{"compound": "SrLa2Co", "space_group": "R3m, No. 160", "method": "DFT (r2SCAN)", "shear modulus [GPa]": 8, "Young's modulus [GPa]": 21}
{"compound": "MnV2O5", "space_group": "Cmcm, No. 63", "method": "DFT (r2SCAN)", "shear modulus [GPa]": 66, "Young's modulus [GPa]": 176}
{"compound": "MgZr2Cu", "space_group": "P4mm, No. 99", "method": "DFT (r2SCAN)", "shear modulus [GPa]": 43, "Young's modulus [GPa]": 109}
{"compound": "KTbTe4", "space_group": "P4/nbm, No. 125", "method": "DFT (r2SCAN)", "shear modulus [GPa]": 18, "Young's modulus [GPa]": 45}
{"compound": "SrCa2WN4", "space_group": "Pbca, No. 61", "method": "DFT (r2SCAN)", "shear modulus [GPa]": 40, "Young's modulus [GPa]": 103}
{"compound": "SrZn", "space_group": "Cmcm, No. 63", "method": "DFT (r2SCAN)", "shear modulus [GPa]": 10, "Young's modulus [GPa]": 26}
{"compound": "NdNiPt2Si", "space_group": "P4mm, No. 99", "method": "DFT (r2SCAN)", "shear modulus [GPa]": 73, "Young's modulus [GPa]": 192}
{"compound": "InSiP", "space_group": "Imm2, No. 44", "method": "r2SCAN+rVV10", "shear modulus [GPa]": 43, "Young's modulus [GPa]": 108}
{"compound": "Mg2In2S5", "space_group": "P-3m1", "method": "r2SCAN+rVV10", "shear modulus [GPa]": 20, "Young's modulus [GPa]": 52}
{"compound": "BaBPO5", "space_group": "P3221", "method": "DFT (r2SCAN)", "shear modulus [GPa]": 47, "Young's modulus [GPa]": 119}
{"compound": "Ag2InF6", "space_group": "P321, No. 150", "method": "DFT (r2SCAN)", "shear modulus [GPa]": 12, "Young's modulus [GPa]": 33}
{"compound": "Ge2Se3", "space_group": "R-3m, No. 166", "method": "r2SCAN+D4", "shear modulus [GPa]": 12, "Young's modulus [GPa]": 33, "expt.": "Ge2Se3 (amorphous): shear modulus 8.86 GPa (glass, listed for glass transition range)"}
{"compound": "Na2Ga2GeS6", "space_group": "Fdd2", "method": "DFT (r2SCAN)", "shear modulus [GPa]": 10, "Young's modulus [GPa]": 27}
{"compound": "Lu2Ir3Si5", "space_group": "Ibam, No. 72", "method": "DFT (r2SCAN)", "shear modulus [GPa]": 65, "Young's modulus [GPa]": 174}
{"compound": "Sm2Mo2C3", "space_group": "C2/m, No. 12", "method": "DFT (r2SCAN)", "shear modulus [GPa]": 71, "Young's modulus [GPa]": 185}
{"compound": "C15 HoPt2", "method": "DFT (r2SCAN)", "shear modulus [GPa]": 83, "Young's modulus [GPa]": 215}
{"compound": "zinc-blende MgSe", "method": "DFT (r2SCAN)", "shear modulus [GPa]": 18, "Young's modulus [GPa]": 47}
{"compound": "Ca2TiSnSi2O10", "space_group": "P-1", "method": "DFT (r2SCAN)", "shear modulus [GPa]": 67, "Young's modulus [GPa]": 172}
{"compound": "Na2ZnGeO4", "space_group": "Pc, No. 7", "method": "r2SCAN+rVV10", "shear modulus [GPa]": 28, "Young's modulus [GPa]": 76}
{"compound": "SrCo2Ge2", "space_group": "I4/mmm, No. 139", "method": "r2SCAN+rVV10", "shear modulus [GPa]": 57, "Young's modulus [GPa]": 135}
{"compound": "CaNiRuB2", "space_group": "C2/c, No. 15", "method": "DFT (r2SCAN)", "shear modulus [GPa]": 53, "Young's modulus [GPa]": 142}
{"compound": "ZrSnSe4", "space_group": "P-3m1, No. 164", "method": "r2SCAN+rVV10", "shear modulus [GPa]": 21, "Young's modulus [GPa]": 53}
{"compound": "Li3Cu2Zn4", "space_group": "P-3m1, No. 164", "method": "DFT (r2SCAN)", "shear modulus [GPa]": 35, "Young's modulus [GPa]": 91}
{"compound": "BaGaBi2", "space_group": "C2/c", "method": "r2SCAN+rVV10", "shear modulus [GPa]": 16, "Young's modulus [GPa]": 42}